When a surface Zn atom (bonded to 3 O, and to O of the adsorbate; 1.6 Å below the adsorbate-free surface's top heavy atom) beside intact adsorbed H2O on clean amorphous InGaZnO₄ (θ = 0.86 nm⁻²) is calculated with HSE06 ΔSCF on r2SCAN+rVV10 geometries (remark: its lab check passed, but had no case like this; one small patch, and a learned potential made the glass; at best metastable, as a reacted form is lower), the Zn 2p3/2 binding energy shift relative to the substrate peak is 0.45 eV.